Ti₂Ir₂Cu₂GaAl (P4̄m2)
functional: DFT-r2SCAN
number of electrons in occupied 4s states per Ga atom: 1.2
occupied Ga 4s band centre relative to EF: -7.67 eV
number of electrons in occupied 4p states per Ga atom: 2.7
occupied Ga 4p band centre relative to EF: -3.89 eV
number of electrons in occupied 3p states per Al atom: 2.6
occupied Al 3p band centre relative to EF: -3.87 eV

C7H14ClN10O6Sm (P-1)
functional: r2SCAN+rVV10
cell volume per atom: 9.5 Å3/atom

Rb₄AgAuBi₂ (C2/m)
functional: r2SCAN+rVV10
average atomic basin volume of rubidium from Bader analysis: 31.8 Å^3
average atomic basin volume of silver from Bader analysis: 34.6 Å^3
average atomic basin volume of gold from Bader analysis: 39.0 Å^3
average atomic basin volume of bismuth from Bader analysis: 51.9 Å^3

Ta3NiB3 (Cmcm)
functional: DFT-r2SCAN
Ta 5d contribution to N(EF) in states per eV per Ta atom: 0.63
Ni 3d contribution to N(EF) in states per eV per Ni atom: 0.88
B 2p contribution to N(EF) in states per eV per B atom: 0.12

Na₂Mg₂O₃ (P2₁/c)
functional: DFT-r2SCAN
number of electrons in occupied 2p states per O atom: 5.5
barycentre of the filled part of the O 2p band referenced to the valence band edge Ev: -1.13 eV

CdSbS2Br (C2/m)
functional: DFT-r2SCAN
number of electrons in occupied 4d states per Cd atom: 10
barycentre of the filled part of the Cd 4d band referenced to the valence band edge Ev: -7.75 eV
number of electrons in occupied 5s states per Sb atom: 1.9
barycentre of the filled part of the Sb 5s band referenced to the valence band edge Ev: -7.90 eV
number of electrons in occupied 5p states per Sb atom: 2.3
number of electrons in occupied 3p states per S atom: 4.8

C₃₀H₄₈O (P1)
functional: DFT-r2SCAN
r2SCAN Eg w/o SOC: 4.03 eV

RbBaPuBr₆ (P3̄1c)
functional: r2SCAN+U
μ_0M_s: 0.15 T

hexagonal Dy₂O₃
functional: DFT-r2SCAN
n-type DOS effective mass: 1.3 m_0
effective density of states in the conduction band at 300 K: 3.6e+19 per cm³
ΔE to next CB: 1.64 eV
hole mass: 1.2 m_0
density-of-states mass md* for holes: 1.2 m_0
effective density of states in the valence band at 300 K: 3.3e+19 per cm³

NaHgCdF₆ (Pc)
functional: DFT-r2SCAN
Vzz at the Na nucleus: -0.92 ×10²¹ V/m²
asymmetry parameter η of the Na EFG tensor: 0.53
abs(CQ) for Na: 2.32 MHz
highest nuclear quadrupole resonance frequency of sodium: 1.21 MHz
Vzz at the Cd nucleus: 7.39 ×10²¹ V/m²
asymmetry parameter η of the Cd EFG tensor: 0.27

Rb₂Bi(ClO₄)₅ (P1̄)
functional: r2SCAN shifted to the HSE06 gap+SOC
direct-transition absorption onset at α = 1 × 10⁴ cm⁻¹: 4.91 eV
theoretical absorption edge offset above Eg: 0.01 eV
direct-transition absorption onset at α = 10 × 10⁴ cm⁻¹: 5.14 eV
coefficient of direct absorption for 589 nm light: 0.00 per μm
η_max of an ideal 0.5 μm thick solar cell (direct transitions only): 0.0 %

MgTaB₄ (Immm)
functional: DFT-r2SCAN
heat of formation: -0.51 eV per atom

Ti₆IrBi₂ (P6̄2m)
functional: DFT-r2SCAN
shear modulus: 46.7 GPa
elastic modulus (E): 122 GPa
negative ratio of transverse to axial strain: 0.31
crystallographic density Dx: 8.72 g/cm³
bulk modulus: 107 GPa
elastic anisotropy (universal index): 0.52

TbMn₆Sn₆ (P6/mmm)
functional: DFT-r2SCAN
heat of formation: -0.19 eV per atom

MgCu₃ (P6₃/mmc)
functional: DFT-r2SCAN
unscreened Drude plasma energy: 7.81 eV
smallest principal Drude plasma energy ħω_p: 7.32 eV
lowest plasmon frequency: 11.42 eV
−ε′/ε″ (633 nm): 2.6
percentage of solar radiation absorbed by an opaque slab: 18 %
visible light transmission (VLT) through a 10 nm film: 39 %

La₂ThRe₂N₆ (I4/mmm)
functional: DFT-r2SCAN
optical reflectivity R at 450 nm: 31 %
optical reflectivity R at 550 nm: 29 %
optical reflectivity R at 633 nm: 38 %
optical reflectivity R at 650 nm: 44 %